Simulation summary

Calculations on a shorted metal-ferroelectric-metal structure of Pca2_1 HfO2(111) with Ru(0001) as top and bottom electrodes (6 cation planes thick, hcp Ru strained to fit the film, abrupt single-domain model, polarization counted from cubic fluorite, with 1/2 O added and 1/2 H added for each outermost cation at its top interface, polarized toward the top interface, planes counted from the interface that the polarization points away from) with r2SCAN+rVV10 (remark: not checked against measurements) yield an out-of-plane polar cation-anion offset in cation plane 1 of 0.16 Å, an out-of-plane polar cation-anion offset in cation plane 2 of 0.19 Å, an out-of-plane polar cation-anion offset in cation plane 3 of 0.18 Å, an out-of-plane polar cation-anion offset in cation plane 4 of 0.18 Å, an out-of-plane polar cation-anion offset in cation plane 5 of 0.18 Å and an out-of-plane polar cation-anion offset in cation plane 6 of 0.20 Å. Calculations on a shorted capacitor of tetragonal (P4mm) PbZr0.5Ti0.5O3 (001) between Au(001) electrodes (16 cation planes thick, ending in (Zr,Ti)O2 below and PbO above, ordered alloy, fcc Au strained to fit the film, abrupt single-domain model, polarized away from the top interface, planes counted from the interface that the polarization points away from) with r2SCAN+rVV10 (remark: not checked against measurements) yield an out-of-plane polar cation-anion offset in cation plane 1 of 0.40 Å, an out-of-plane polar cation-anion offset in cation plane 2 of 0.26 Å, an out-of-plane polar cation-anion offset in cation plane 3 of 0.38 Å, an out-of-plane polar cation-anion offset in cation plane 4 of 0.29 Å, an out-of-plane polar cation-anion offset in cation plane 5 of 0.38 Å and an out-of-plane polar cation-anion offset in cation plane 6 of 0.29 Å.